Computed values

LaLiS2 (space group P-3m1) by WC → me* 0.69 m_e